Calculated properties

Ta2MoCo (P4/mmm, tetragonal)
functional: MACE-MPA-0 (machine-learned potential)
G_VRH: 72.82 GPa
Hill Young's modulus EH: 195.1 GPa
elastic modulus C11: 373.8 GPa
elastic modulus C12: 152.5 GPa
elastic modulus C13: 125.4 GPa
elastic modulus C33: 289.2 GPa

HfMoN (P4/nmm, tetragonal)
functional: MACE-MPA-0 (machine-learned potential)
G_VRH: 129.2 GPa
Hill Young's modulus EH: 339.0 GPa
elastic modulus C11: 476.8 GPa
elastic modulus C12: 192.7 GPa
elastic modulus C13: 209.0 GPa
elastic modulus C33: 530.2 GPa

ZrNbBi (Fmmm, orthorhombic)
functional: PET-OMat-S (machine-learned potential)
G_VRH: 16.53 GPa
Hill Young's modulus EH: 46.99 GPa
ν (Hill average): 0.422
speed of sound (longitudinal, polycrystalline): 3.580 km s⁻¹
polycrystalline shear wave velocity: 1.318 km s⁻¹
elastic Debye temperature θD: 157.0 K

ScCuSe2 (P3m1, trigonal)
functional: MACE-MPA-0 (machine-learned potential)
G_VRH: 27.65 GPa
Hill Young's modulus EH: 72.83 GPa
elastic modulus C11: 110.1 GPa
elastic modulus C12: 51.80 GPa
elastic modulus C13: 39.38 GPa
elastic modulus C33: 115.8 GPa

Mg2ZnCd2O5 (Cm, monoclinic)
functional: SevenNet-0 (machine-learned potential)
G_VRH: 32.54 GPa
Hill Young's modulus EH: 88.67 GPa
maximum zone-centre phonon frequency ω_max of the modelled cell: 532.0 cm-1
ΔH_mix relative to Mg2Zn3O5 (Imm2) and Mg2Cd3O5 (Imm2): 2.647 meV atom⁻¹
ν (Hill average): 0.362
speed of sound (longitudinal, polycrystalline): 5.524 km s⁻¹

Ba2Ag3Se2S2 (I4/mmm, tetragonal)
functional: SevenNet-l3i5 (machine-learned potential)
G_VRH: 15.36 GPa
Hill Young's modulus EH: 40.91 GPa
elastic modulus C11: 89.51 GPa
elastic modulus C12: 22.37 GPa
elastic modulus C13: 28.99 GPa
elastic modulus C33: 43.22 GPa

Ba4GeTeIBr (P2/m)
functional: SG4
G_VRH: 12.64 GPa
Hill Young's modulus EH: 31.63 GPa
ΔH_mix relative to Ba4GeTeI2 (P2/m) and Ba4GeTeBr2 (P2/m): -6.713 meV atom⁻¹
ν (Hill average): 0.252
speed of sound (longitudinal, polycrystalline): 2.789 km s⁻¹
polycrystalline shear wave velocity: 1.607 km s⁻¹

ZrPt4Hg3Au (Fmm2, orthorhombic)
functional: MACE-MPA-0 (machine-learned potential)
remark: doubtful: it relaxed to a cell whose proportions differ from the given one's by over 8%
G_VRH: 23.97 GPa
Hill Young's modulus EH: 68.19 GPa
maximum zone-centre phonon frequency ω_max of the modelled cell: 166.4 cm-1
ΔH_mix relative to ZrPt4Au4 (I4/mmm) and ZrPt4Hg4 (I4/mmm): -8.766 meV atom⁻¹
ν (Hill average): 0.422
speed of sound (longitudinal, polycrystalline): 3.229 km s⁻¹